First-principles data

According to GGA-PBEsol, monoclinic CsRbPdSe₂ [C2/m] (C2/m ordering, 36% unlike pairs) has an energy difference ΔE with respect to the C2/m arrangement having 71% dissimilar-atom pairs of -3.079 meV per atom.